Crystal  Space group  Case  Method  Remark  Result  lab value
MgZrN2  Ima2  -  HSE06@PBE  -  computed band gap 1.2 eV  -
BiSbSeTe2  R3m  ε_biax = +3.6% in the (0001) plane  PET-OMat-S+D3(BJ) (machine-learned potential)  -  lowest optical phonon at the zone centre (negative if imaginary) 44.52 cm⁻¹  -
PtCuIr  F-43m  -  PBE  -  formation energy 0.6 eV/atom  -
MgF2  Pnma  -  PBE  -  density 3.165 g/cm³; mean distance to the nearest neighbour 1.970 Å; lattice constant a 5.145 Å; lattice constant b 3.456 Å; lattice constant c 7.353 Å; mean distance from the Mg site to its 7 nearest neighbours 2.161 Å  MgF2 (P42/mnm): density = 3.18 g/cm³ (Irtran-1)
HfZrNbN3  Imm2  +2% strain along [100], no Poisson relaxation  PBEsol  -  mean distance to the nearest neighbour 2.224 Å; shortest distance from Hf to its first shell of neighbours 2.210 Å; longest distance from Hf to its first shell of neighbours 2.229 Å  -
double perovskite Ba2LuNbO6  -  -  PBE0  -  computed band gap 5.2 eV  -
Ga2Al4N3Sb3  P3m1  at 1 GPa  r2SCAN+rVV10  -  volume 17 Å³/atom  -
Ni8SiGe7  Pm  ε_biax = +2.4% in the (001) plane  LDA  doubtful: the average over energy may be far from the value at the Fermi level itself, and can even change the other way  density of states within about 0.4 eV of the Fermi level 0.302 states/eV per atom  -
La3YO6  P3m1  -  AM05  doubtful  mean electron effective mass 1.57 m_e  -
Nb3Co3GeSi2  P-6  -  MACE-MPA-0 (machine-learned potential)  -  elastic constant C44 151.2 GPa; Poisson's ratio (Hill average) 0.303; longitudinal speed of sound in a polycrystal 6.510 km/s; transverse speed of sound in a polycrystal 3.462 km/s; elastic Debye temperature 480.6 K  -
WSi  P-6m2  -  PET-OMat-S (machine-learned potential)  -  bulk modulus 214 GPa  -
Sc5AlN6  P31m  -  r2SCAN  -  mean electron effective mass 0.50 m_e  -